scalar-relativistic MP2 run on free pair of neutral neon and zinc atoms, head-on impact, CM-frame energies, lowest electronic state obtained (remark: not checked against measurements) finished: distance of closest approach (at 1000 eV) = 0.4182 Å, distance of closest approach (at 3000 eV) = 0.2743 Å
HSE06 hybrid DFT run on tetragonal (P42/nmc) ZrO2 with Ba on 3.12% of the cation sites and compensating vacancies on 1.56% of the O sites, stress-free, one quasi-random Zr31BaO63 cell (remark: not checked against measurements; the tetragonal cell is distorted, and is tetragonal only on average; the cell is held, and may deform if free) finished: mean optical permittivity = 4.66
r²SCAN + T-matrix and Boltzmann transport run on MgO (magnesium monoxide), C-for-Mg substitution (C_Mg), 1E20 defects/cm3 of charge +2, C relaxes away from the ideal site, phonon scattering by carriers not included (remark: this method missed its lab check on dopants that give free carriers; the defect's scattering is probably a little low) finished: reduction of the lattice thermal conductivity at 300 K = 33 %, added thermal resistivity at 300 K = 9.3 m K/kW
rev-vdW-DF2 run on substitutional Mo on one S site with an adjacent S vacancy on the opposite side of free-standing monolayer 2H-MoS2 (remark: not checked against measurements) finished: binding energy (positive if they attract) (between neutral defects) = 0.19 eV
RPBE//r²SCAN+rVV10 run on (111) surface of rhodium with one adatom, reaction Rh* + Hhfac(g) → Rh(hfac)(g) + 0.5 H2(g) at the added Rh atom (originally bonded to 3 Rh), periodic surface cell, 1.55 nm² in area (remark: not checked against measurements; a structure isn't fully relaxed; another spin state is close in energy; its electronic state is in doubt; r2SCAN+rVV10's magnetism here may be an artefact) finished: overall reaction energy per atom removed = 1.97 eV
r²SCAN+rVV10 with HSE06 band edges run on trigonal Te (P3121), interstitial Mg, in the growth that favours it most, with chemical potentials relative to the elements of -2.15 eV for Mg (remark: an unsure finite-size correction; a lower state may be missing; not checked against measurements) finished: formation energy with Fermi level at valence band top (charge +2) = 1.10 eV, formation energy with Fermi level at valence band top (charge 0) = 2.25 eV, formation energy with Fermi level in mid gap = 1.71 eV
harmonic transition-state theory on optB88-vdW//rev-vdW-DF2 run on surface reaction Al(CH3)I_ads → Al(CH3)_ads + I_ads on Al3Sc(111), Al/Sc termination (remark: the same calculation in rev-vdW-DF2 missed its lab check on barriers) finished: log10 of the forward rate constant in s⁻¹ (200 °C) = 11.9, log10 of the forward rate constant in s⁻¹ (300 °C) = 12.0, log10 of the forward rate constant in s⁻¹ (400 °C) = 12.1, log10 of the backward rate constant in s⁻¹ (300 °C, per site at unit coverages) = 10.7
r2SCAN meta-GGA run on MoSi2 (moly disilicide) (I4/mmm), Mn-for-Si substitution (Mn_Si) finished: relaxation volume (225-site supercell) = 3.8 Å³, distance from the defect atom to the nearest Si atom = 2.57 Å, Bader charge of the Mn defect atom = 0.58 e, local magnetic moment of the Mn defect atom along the cell's = 3.72 μB
HSE06-D3//r²SCAN+rVV10 run on tBuCOOH adsorbed on α-cristobalite SiO2(101) with 2.4 OSiMe3 and 2.4 OH per nm², adsorbed without dissociation, 0.61/nm² (remark: not checked against measurements; one of several forms of this termination; at best metastable, as a reacted form is lower in r2SCAN+rVV10) finished: adsorption energy (negative if bound) = -0.72 eV
ωB97X-D3(BJ) run on gaseous BH(OH)⁻, singlet, anion of: hydrido(hydroxo)boron finished: B-H distance (center to ligand) = 1.253 Å, B-O distance = 1.413 Å, H-B-O angle = 106 degrees
r2SCAN meta-GGA run on cubic SiC (3C, F-43m) with 3.7% of the carbon atoms replaced by antimony (1.8×10²¹ cm⁻³), neutral dopants arranged periodically, fixed undoped r2SCAN cell, without spin-orbit interaction (remark: not checked against measurements; the valence band edge is ill-defined) finished: calculated mean energy of the Sb p level in the gap (above the valence band edge) = 0.33 eV, calculated bottom of the Sb p level in the gap (above the valence band edge) = -0.11 eV, calculated top of the Sb p level in the gap (above the valence band edge) = 0.72 eV, filling of the Sb p level in the gap = 100 %, share on Sb of the Sb p level in the gap = 33 %
DFT (PBEsol) run on β-Si3N4 (P63/m), Mn migration by the interstitial mechanism, path: the lowest for long-range travel along one line, charge 0 (remark: not checked against measurements) finished: migration barrier = 0.40 eV, migration volume (positive if pressure raises the barrier) = 0.8 Å³